At the HSE06 level, a Te–Te defect pair (TeSi–TeSi) in diamond cubic Si (Fd-3m) (charge +1, spin 1/2, about C3v symmetry, nucleus: Si with 4 Si at 2.36 Å, 4.48 Å from the atom with the most spin, mean of 3 alike) (remark: probably depends on the cell's size; the isotropic part lacks core polarization) shows a ²⁹Si HFC A_xx (principal value of smallest magnitude) of -18.7 MHz, a ²⁹Si A-tensor principal component of second-largest magnitude of -18.9 MHz and a largest-magnitude principal value of the ²⁹Si hyperfine tensor of -19.0 MHz. According to HSE06, P on Si's site next to a vacancy of Hf in HfSiO4 (I41/amd) (charge 0, spin 1/2, about C1 symmetry, nucleus: Si with 4 O at 1.61 to 1.70 Å, 1.7 Å from the atom with the most spin) (remark: this charge is never the stable one; the isotropic part lacks core polarization) has a ²⁹Si HFC A_xx (principal value of smallest magnitude) of 30.9 MHz, a ²⁹Si A-tensor principal component of second-largest magnitude of 33.6 MHz and a largest-magnitude principal value of the ²⁹Si hyperfine tensor of 34.3 MHz.